When rhombohedral Sr<sub>3</sub>Nb<sub>2</sub>O<sub>8</sub> (No. 148) is calculated with HSE06, the calculated VBM–CBM gap is 6.0 eV.
We ran r2SCAN+rVV10 on the cadmium tin phosphide chalcopyrite(116) surface and found that its γ<sub>surf</sub> is 0.9 J/m2.
We ran r2SCAN, intrinsic part, bands filled at 300 K on Hf3GeN (Cmcm) and found that its spin Hall conductivity (r2SCAN) is -590 ħ/e S/cm and its unconventional spin Hall conductivity (r²SCAN, spin polarisation along the spin flow) is 103 ħ/e S/cm.
We ran r²SCAN on orthorhombic Tb<sub>3</sub>GaO<sub>6</sub> (No. 36) and found that its bulk modulus B<sub>0</sub> is 154 GPa.
When In4SbTe3 (I4/mmm) is calculated with LDA, the repulsive spin-fluctuation interaction strength μ<sub>s</sub> is 0.03.
When rhombohedral MgNi<sub>4</sub>O<sub>8</sub> (No. 166) (temperature: 300, mass of: Mg, mass: 58.7) is calculated with Boltzmann equation in the hybrid HSE06, with Mg's mass set to 58.7 (remark: without scattering by spins, k-mesh untested), the κ<sub>L</sub> along b at 300 K (BTE, HSE06, one element's mass modified) is 30.55 W/m·K and the c-axis lattice thermal conductivity κ<sub>l</sub> at T = 300 K from Boltzmann transport with the HSE06 hybrid functional and a modified mass for one element is 8.04 W/m·K.
We ran HSE06, with r2SCAN's spin-orbit correction on monoclinic AgMgGaTe<sub>3</sub> (No. 8) and found that its calculated photodiode band gap is 0.96 eV.
When InSbSe (Pnma) is calculated with rev-vdW-DF2, the calculated VBM–CBM gap is 0.8 eV.
When FeCrTeO6 (P42nm) is calculated with HSE06, the calculated direct band gap is 2.82 eV and the calculated band-gap energy (incl. SOC) is 2.82 eV.
We ran AMSET without the carriers' screening of phonons (r2SCAN's bands fitted to HSE06's, with spin-orbit coupling) on rhombohedral Bi<sub>3</sub>ScO<sub>6</sub> (No. 148) and found that its relative contribution of polar optical phonons to electron scattering in the pure crystal at 300 K is 99 %, its AMSET n-type PF_best/PF_worst at 300 K and the optimal doping for the best axis is 1.8, its peak n-type thermoelectric power factor S²σ at 300 K along the most favorable axis, from AMSET is 2.2 μW/(cm K²), its electron conductivity σ<sub>n</sub> at 300 K (10¹⁹ electrons/cm³, AMSET) is 15 S/cm and its AMSET carrier mobility at an n-type doping level of 10¹⁹ cm⁻³ and T = 300 K is 9 cm²/Vs.
We ran r²SCAN on tetragonal ZrCu<sub>2</sub>Si<sub>2</sub> (No. 139) and found that its E<sub>form</sub> is -0.5 eV/atom.
We ran r²SCAN on the (10-10) surface of Zn2TiON2 (P63mc) and found that its VBM depth below vacuum is 5.2 eV.
When rhombohedral Ge<sub>2</sub>TeSe (No. 160) (temperature: 900, bands: hse06, carriers: electrons, doping: 19) is calculated with r2SCAN's bands fitted to HSE06's (with spin-orbit coupling), the energy gap E<sub>g</sub> of the band structure used, at the HSE06+SOC level is 0.62 eV.
When tetragonal Ti<sub>4</sub>Ni<sub>4</sub>Si<sub>7</sub> (No. 139) is calculated with r²SCAN, the ratio of the second-largest to the largest principal plasma energy is 0.72, the α<sub>sol</sub> (flat surface) is 46 %, the T<sub>vis</sub> (daylight, 10 nm thick film) is 25 %, the plasmonic quality factor −ε<sub>1</sub>/ε<sub>2</sub> at 633 nm is 0.00, the reflectance R at λ = 633 nm is 52 % and the polarization contrast in reflectance at 633 nm is 6 points.
We ran r²SCAN on Cu2CdGeSeS3 (Cm) and found that its D<sub>calc</sub> is 4.92 g/cm3, its ΔE vs. competing phases is 14 meV/atom and its E<sub>coh</sub> is 3.51 eV/atom.
We ran r2SCAN0 on tetragonal tribarium silicate (Ba<sub>3</sub>SiO<sub>5</sub>) (No. 140) (remark: without LO-TO splitting) and found that its ω<sub>max</sub>(Γ) is 929 1/cm.